formula  space group  system  functional  remark  result  lab value
CuSn3O4  Pmm2  sheet, 1 layer  r²SCAN+rVV10  -  density of states within about 0.2 eV of the Fermi level 0.091 states/eV per atom  -
SnSi₅Ge₆  No. 5  Sb atom occupying a Sn lattice site (Sb_{Sn}), on 1 of 4 sublattice sites  r2SCAN  -  lattice constant a 12.61 Å; lattice constant b 5.631 Å; lattice constant c 7.969 Å; mean distance from the doped site to its 4 nearest neighbours 2.646 Å; change in volume per atom 0.034 %  -
ordered Sn₀.₅Ge₀.₅N (010) surface  No. 46  film thickness 3.9 Å  MACE-MPA-0 (machine-learned potential)  -  surface energy 0.78 J/m2  -
Ca₂In₂O₅  No. 46  Ge atom occupying an In lattice site (Ge_{In}) (4-fold site), on 1 of 8 sublattice sites  PBE  -  lattice constant a 15.24 Å; lattice constant b 5.913 Å; lattice constant c 5.818 Å; mean distance from the doped site to its 4 nearest neighbours 1.821 Å; change in volume per atom -0.382 %  -
NiRu  P4/mmm  -  vdW-DF-cx  doubtful: it includes the strain energy of another functional's geometry  formation energy 0.16 eV/atom  -
Sc₂InN₃ (110) surface  No. 139  film thickness 9.2 Å  PBE  -  electron affinity 2.97 eV  -
CuAl2-type Zr₂Rh (101) surface  -  film thickness 6.3 Å  MACE-MPA-0 (machine-learned potential)  -  surface energy 1.66 J/m2  -
CuH2  P42/mnm  (100) surface, 8.3 Å film  LDA  -  surface energy 0.23 J/m2  -
ScAl₂As₃  No. 187  Pb atom occupying an Al lattice site (Pb_{Al}), dopant: Pb, 25%  r2SCAN  -  density of states within about 0.4 eV of the Fermi level 0.311 states/eV per atom  -
VSnSe₄  No. 10  2D sheet, 1L  PBE  doubtful  largest spin moment on one atom 1.210 μB  -
YTaGa₂As₂  No. 22  -  PBE  -  density of states within about 0.4 eV of the Fermi level 0.458 states/eV per atom  -
HfTiO4  P-421m  (100) surface, 4.8 Å film  PBE  -  surface energy 0.81 J/m2  -
Na₂Ba₆BiSbO₁₂  No. 148  -  LDA  -  density 6.417 g/cm³; mean distance to the nearest neighbour 2.244 Å; lattice constant a 10.23 Å; lattice constant c 11.93 Å; mean distance from Bi to its 6 nearest neighbours 2.120 Å; mean distance from Sb to its 6 nearest neighbours 2.021 Å  -
Nb3VO8  Immm  -  r2SCAN  -  density 5.504 g/cm³; mean distance to the nearest neighbour 2.000 Å; lattice constant a 6.065 Å; lattice constant b 6.727 Å; lattice constant c 6.768 Å; mean distance from Nb to its 6 nearest neighbours 2.026 Å  -
Y2AlSi2  Immm  (100) surface, 8.1 Å film  PBEsol  -  mean distance to the nearest neighbour 2.653 Å; distance between the film's outermost nuclei 6.241 Å; shortest distance between two atoms 2.404 Å  -
sodium iron arsenide (NaFeAs)  No. 129  (100) surface plane, film thickness 7.9 Å  MACE-MPA-0 (machine-learned potential)  -  surface energy 0.68 J/m2  -
ordered TiSn₀.₅Si₀.₅O₄  No. 119  -  PBE+U+D3(BJ)-ATM  -  volume 11.0 Å³/atom  -
C1b MnPtSb (110) surface  -  film thickness 6.6 Å  r²SCAN+rVV10  doubtful  density of states within about 0.2 eV of the Fermi level 0.346 states/eV per atom; spin polarisation near the Fermi level 25.91 %  -
lanthanum monosilicide (LaSi)  No. 63  (100) surface plane, film thickness 6.9 Å  SevenNet-l3i5 (machine-learned potential)  -  surface energy 1.05 J/m2  -
ordered Hf₀.₅Ti₀.₅C  No. 166  Nb atom occupying a Ti lattice site (Nb_{Ti}), on 1 of 7 sublattice sites  PET-MAD-S 1.6 (machine-learned potential)  -  substitution energy 0.35 eV  -
Pt2Si  I4/mmm  Ga substituting for Si, 1 in 8  PET-OMat-S (machine-learned potential)  -  substitution energy 0.41 eV  -
VMoN₂  No. 187  -  PBEsol  -  lattice constant a 2.827 Å; lattice constant c 5.244 Å; density 8.002 g/cm³; mean distance to the nearest neighbour 2.082 Å; shortest distance between two atoms 2.070 Å  -
rhombohedral elemental bismuth (112̄0) surface  -  film thickness 11.5 Å  LDA  doubtful: it includes the strain energy of another functional's geometry  surface energy 0.49 J/m2  Bi (phase not stated): mean surface energy 0.5 J/m² (513 K)
niobium(IV) selenide (NbSe₂)  No. 194  neutral Nb vacancy (V_{Nb}), 24-site supercell, μ_Nb at the Nb-rich limit  optB86b-vdW  doubtful: it includes the strain energy of another functional's geometry  formation energy 4.13 eV  -